First-principles data

According to PBEsol, a neutral In-on-La antisite in LaCu2In (Fm-3m) (32-atom cell, from the pure elements) (remark: doubtful) has an energy of formation of 1.4 eV.